SrPt$_3$P in Cmcm, #63
functional: r2SCAN
lightness (L*): 77
a* value: -1
b* coordinate in CIELAB colour space: 1
C*$_{ab}$: 2

Pt$_3$Bi$_2$Sb$_2$ in P2$_1$/c, #14
functional: r2SCAN
average Pt Bader charge: -0.80 e
average Bi Bader charge: 0.60 e
average Sb Bader charge: 0.61 e

V$_{12}$PtGe$_3$ in Pmmm, #47
functional: r2SCAN
formation enthalpy: -0.41 eV/atom

Fr$_2$(OH)Br in P2$_1$/m, #11
functional: r²SCAN+rVV10
calculated E$_g$: 3.40 eV

PtGe4 in P4/nbm
functional: r2SCAN
lightness (L*): 85
a* value: 0.00
b* coordinate in CIELAB colour space: 1
C*$_{ab}$: 1

ScH$_2$I$_3$ in P6$_3$/mmc, #194
functional: r²SCAN+rVV10
density of states effective mass for electrons: 1.0 m_e
conduction band effective density of states N$_c$ at 300 K: 2.6e+19 cm⁻³
energy separation between the two lowest conduction bands: 1.09 eV
hole effective mass m$_h$*: 1.2 m_e
DOS effective mass m*$_{DOS}$ (holes): 1.1 m_e
VB effective density of states at 300 K: 3.1e+19 cm⁻³

Sr$_2$ZnPN in P2$_1$/m, #11
functional: r2SCAN
formation enthalpy: -0.98 eV/atom

Ca$_2$Ga$_3$Al$_2$ in C2/m, #12
functional: r2SCAN
N_3d(E$_F$) of Ca in states/(eV·Ca atom): 0.26
N_4s(E$_F$) of Ga in states/(eV·Ga atom): 0.064
N_4p(E$_F$) of Ga in states/(eV·Ga atom): 0.21
N_3p(E$_F$) of Al in states/(eV·Al atom): 0.19

Sr$_2$InSn$_3$ in Cm, #8
functional: r2SCAN
interband part of Im ε(ω) at a photon energy of 0.5 eV: 44
interband part of Im ε(ω) at a photon energy of 0.75 eV: 34
interband part of Im ε(ω) at a photon energy of 1 eV: 27
interband part of Im ε(ω) at a photon energy of 1.25 eV: 28
interband part of Im ε(ω) at a photon energy of 1.5 eV: 31
interband part of Im ε(ω) at a photon energy of 2 eV: 21

BaV$_4$F$_{12}$ in I4/mmm, #139
functional: r²SCAN+U
main component V$_{zz}$ of the EFG tensor at Ba: -2.49 ×10²¹ V/m²
asymmetry parameter of the electric field gradient at Ba: 0.00
Ba quadrupolar coupling constant C$_Q$ (absolute value): 14.2 MHz
highest Ba NQR frequency: 7.11 MHz
main component V$_{zz}$ of the EFG tensor at V: -4.39 ×10²¹ V/m²
asymmetry parameter of the electric field gradient at V: 0.02

LaZr$_2$F$_{11}$ in Ibam, #72
functional: r²SCAN + SOC
valence-band spin splitting Δ$_v$: 0.00 meV
VB spin-splitting coefficient α: 0.00 eV Å
CB spin splitting: 0.00 meV
conduction-band spin-splitting constant α: 0.00 eV Å

C$_{10}$H$_{10}$FeN$_4$O$_{10}$ in P$\bar{1}$, #2
functional: r²SCAN+rVV10
convex hull distance ΔE$_{hull}$: 119 meV atom⁻¹
atomisation energy per atom: 5.08 eV/atom
crystallographic density D$_x$: 1.98 g/cm3